dissociation of adsorbed O<sub>3</sub> into adsorbed O<sub>2</sub> and O on O-precovered Ir(111) (5.8 O atoms per nm²), surface cell area 1.03 nm² by harmonic transition-state theory on rev-vdW-DF2 (remark: this method missed its lab check on clean surfaces' barriers; any barrier to entering the layer is left out; no saddle was found on the path) → common logarithm of the reaction probability per surface collision from the gas phase at 300 °C, layer blocking not included 0.0
reaction Mo((CH<sub>3</sub>)<sub>3</sub>CN)2(N(CH<sub>3</sub>)<sub>2</sub>)2* → Mo(CH<sub>3</sub>C(CH<sub>2</sub>)(CH<sub>3</sub>)N)((CH<sub>3</sub>)<sub>3</sub>CN)(N(CH<sub>3</sub>)<sub>2</sub>)2* + H* on Mo(321) precovered with 5.4 CH<sub>3</sub> per nm², surface cell area 1.67 nm² by harmonic transition-state theory on rev-vdW-DF2 (remark: this method missed its lab check on clean surfaces' barriers; the layer rearranges into a higher form than its reference, and a lower one may exist; the search may have missed a lower arrangement of the layer; may be too fast, as any rise to the separated fragments isn't counted) → common logarithm of the reaction probability per surface collision from the gas phase at 300 °C, layer blocking not included -1.1
reaction Ru(cymene)(chd)* → Ru(cyclo[CH2CHCHCHCHCH])(cymene)* + H* on Ru(10-15) precovered with 0.6 cymene per nm², 1.69 nm² cell, chd: 1,3-cyclohexadiene, cymene: p-cymene by harmonic transition-state theory on optB88-vdW//rev-vdW-DF2 (remark: the same calculation in rev-vdW-DF2 missed its lab check on clean surfaces' barriers; the barrier may be far too high, as the path may not begin at the reactant's lowest pose; the layer rearranges into a higher form than its reference, and a lower one may exist; the search may have missed a lower arrangement of the layer; may be too fast, as any rise to the separated fragments isn't counted) → common logarithm of the reaction probability per surface collision from the gas phase at 300 °C, layer blocking not included 0.0
dissociation step O<sub>2</sub>(a) → 2 O(a) over Rh(211) with an adlayer of 2.8 CH<sub>2</sub>CHCH<sub>2</sub> per nm², surface cell area 1.07 nm² by harmonic transition-state theory on r2SCAN+rVV10//rev-vdW-DF2 (remark: the same calculation in rev-vdW-DF2 missed its lab check on clean surfaces' barriers; any barrier to entering the layer is left out; the slab's lower magnetic state isn't used) → common logarithm of the reaction probability per surface collision from the gas phase at 300 °C, layer blocking not included 0.0
reaction Mo(N(CH3)2)4* → Mo(CH3NCH2)(N(CH3)2)3* + H* on Si-terminated tetragonal MoSi2(112) precovered with 6.1 Cl per nm², surface cell area 1.65 nm² by harmonic transition-state theory on optB88-vdW//rev-vdW-DF2 (remark: the same calculation in rev-vdW-DF2 missed its lab check on clean surfaces' barriers; the surface itself rearranges; the layer rearranges into a higher form than its reference, and a lower one may exist; the search may have missed a lower arrangement of the layer; may include a further rebuilding of the surface; any barrier to entering the layer is left out; may be too fast, as any rise to the separated fragments isn't counted) → common logarithm of the reaction probability per surface collision from the gas phase at 300 °C, layer blocking not included -4.5